DFT results

| Crystal | Space group | Functional | Remark | Result |
|---|---|---|---|---|
| Zn$_4$Au$_6$Ca | No. 187 | DFT-r2SCAN | metallic, and in good metals electrons carry most of the heat | ratio of bulk modulus to shear modulus 7.88; speed of longitudinal sound waves 3.16 km s⁻¹; transverse elastic wave velocity v$_t$ 1.04 km s⁻¹; mean sound velocity v$_m$ 1.19 km s⁻¹; Debye temperature θ$_D$ 135 K; minimum lattice thermal conductivity 0.43 W/(m K) |
| VRb$_2$S$_3$ | No. 63 | DFT-HSE06 | - | calculated band gap 1.96 eV |
| C$_3$H$_3$O$_3$N$_3$ | No. 15 | DFT-HSE06 | - | calculated band gap 6.55 eV |
| Ta$_2$MnF$_{12}$ | No. 2 | r2SCAN+U+rVV10 | - | CBM effective mass 16.00 m_0 |
| potassium cyanide | No. 160 | DFT-r2SCAN | - | principal component of the electric field gradient at the nitrogen site -9.16 ×10²¹ V/m²; N-site field-gradient asymmetry parameter 0.00; abs(C$_Q$) for N 4.53 MHz; highest nuclear quadrupole resonance frequency of nitrogen 3.40 MHz |
| C$_{14}$H$_{22}$Cu$_3$O$_{16}$S$_2$ | No. 2 | DFT-HSE06 | - | max. abs. magnetic moment per Cu atom (within atomic spheres) 0.78 μ_B |
| GaPdCa$_2$ | No. 160 | r2SCAN+rVV10 | - | volume-specific absorption cross-section σ$_{abs}$/V of a small sphere in H₂O (400–700 nm) 52 μm²/μm³; volume-specific absorption cross-section σ$_{abs}$/V of a small sphere in H₂O (700–1350 nm) 7.2 μm²/μm³ |
| ScCe$_2$Rb$_3$Te$_6$ | No. 12 | DFT-HSE06 | - | calculated band gap 2.05 eV |
| potassium zinc phosphate | No. 33 | DFT-r2SCAN | - | CBM effective mass 0.51 m_0 |
| Pd$_6$Ce$_6$P$_{17}$ | No. 217 | DFT-r2SCAN | - | volume-specific absorption cross-section σ$_{abs}$/V of a small sphere in H₂O (400–700 nm) 9.4 μm²/μm³; volume-specific absorption cross-section σ$_{abs}$/V of a small sphere in H₂O (700–1350 nm) 2.9 μm²/μm³ |
| ZnRhBa$_2$ | No. 11 | DFT-r2SCAN | - | unscreened plasma frequency 2.62 eV; v$_F$,rms 4.22 ×10⁵ m/s; bulk resistivity × electron mean free path 32.3 ×10⁻¹⁶ Ω m²; plasma frequency along the direction where it is lowest 2.19 eV; Drude plasma energy (maximum over directions) 2.85 eV; resistivity–mean free path product along the best axis 27.7 ×10⁻¹⁶ Ω m² |
| GaZnAu$_5$ | No. 63 | DFT-r2SCAN | - | abs(C$_Q$) for Ga 33.8 MHz; highest nuclear quadrupole resonance frequency of gallium 16.9 MHz |
| C$_9$H$_8$N$_2$S | No. 78 | r2SCAN+rVV10 shifted to the HSE06 gap | - | refractive index perpendicular to the c axis at 589 nm 1.97; c-axis refractive index at 589 nm 2.02 |
| In2TaF8 | P-1 | r2SCAN+rVV10 | - | CIE L* 29; CIELAB a* 2; CIE b* -13; CIE 1976 a,b chroma 13 |
| V$_2$MgSe$_4$ | No. 12 | DFT-r2SCAN | - | hole mass along the b-axis 1.4 m_0; m* of holes at 8° from the normal to (100) 1.9 m_0; m$_h$* (8° from c) 2.8 m_0 |
| CuPt$_5$La$_6$ | No. 2 | DFT-r2SCAN | - | electronic DOS at the Fermi energy 0.66 per eV per atom |